Cu₃Ni₃Sn₂ (Pm, monoclinic), Cd_Sn (site 2 of 2), with 25% cadmium by rVV10 → DOS near EF (about ±0.4 eV) 0.545 states/eV per atom
B₄C₄LaY (P4/m, tetragonal), neutral La_Y, supercell of 40 atoms by DFT-PBE → DOS near EF (about ±0.4 eV) 0.185 states/eV per atom
S₁₀Sn₄Ta (P3̄m1, trigonal), neutral v_Sn (site 2 of 2), supercell of 45 atoms by PBE+rVV10L → DOS near EF (about ±0.4 eV) 0.427 states/eV per atom
antifluorite Be2B (Fm-3m) by DFT-PBE → DOS near EF (about ±0.4 eV) 0.249 states/eV per atom
NbSi₆TaW (P2, monoclinic), Ge_Si (next to 1 Nb, 9 Si, 1 Ta and 3 W), 1 in every 24 substituted by DFT (r2SCAN) → DOS near EF (about ±0.4 eV) 0.276 states/eV per atom
Ni₄ZnZr (F4̄3m, cubic), Nb_Zr, 1 in every 4 substituted by DFT-PBEsol → DOS near EF (about ±0.4 eV) 0.728 states/eV per atom
C₃GeSi₃Sn (P3m1, trigonal), neutral v_C (next to 1 Si), supercell of 32 atoms by DFT-PBE → DOS near EF (about ±0.4 eV) 0.135 states/eV per atom
AlB₄Sb₅ (Cm, monoclinic), Se_Sb (site 2 of 5), 1 in every 15 substituted by DFT-PBE → DOS near EF (about ±0.4 eV) 0.183 states/eV per atom
CSn (Pnnm, orthorhombic) by DFT (r2SCAN) → DOS near EF (about ±0.4 eV) 0.087 states/eV per atom
AsBeGeP (R3m, rhombohedral), neutral Be_Ge, supercell of 28 atoms by DFT-PBEsol → DOS near EF (about ±0.4 eV) 0.189 states/eV per atom
rocksalt CHf by DFT (LDA) → DOS near EF (about ±0.4 eV) 0.146 states/eV per atom
CrB-type SiYb (Cmcm, orthorhombic), neutral Arᵢ, supercell of 32 atoms by DFT-PBEsol (remark: doubtful: the average over energy may be far from the value at the Fermi level itself, and can even change the other way) → DOS near EF (about ±0.4 eV) 5.522 states/eV per atom
ZrTi3Te4P2, sheet by DFT (LDA) → DOS near EF (about ±0.4 eV) 0.472 states/eV per atom
HfN₃Zr₂ (I4/mmm, tetragonal), neutral v_N (next to 1 Hf and 5 Zr), supercell of 30 atoms by DFT-PBE → DOS near EF (about ±0.4 eV) 0.332 states/eV per atom
In4GaSb5 (Cm), Cd substituting for In (site 3 of 4), 1 in 12 by DFT-PBEsol (remark: doubtful) → DOS near EF (about ±0.4 eV) 0.139 states/eV per atom
Al₂MnNi (P4/mmm, tetragonal), neutral Mn_Ni, supercell of 32 atoms by DFT-PBEsol → DOS near EF (about ±0.4 eV) 0.650 states/eV per atom, spin polarisation near the Fermi level -42.59 %, total magnetization of the cell 10.92 Bohr magnetons, largest local magnetic moment (spin contribution) 2.138 Bohr magnetons